Task: estimate the r2SCAN meta-GGA result for a neutral missing B atom in YNi₅B₂ in Immm (relative to the pure elements, supercell of 32 atoms).
Answer: formation energy E_f 1.9 eV

Task: estimate the r2SCAN meta-GGA result for a neutral In-on-Cu antisite (site 1 of 2) in Cu₆InGa in P-6m2 (relative to the pure elements, supercell of 24 atoms).
Answer: formation energy E_f 0.9 eV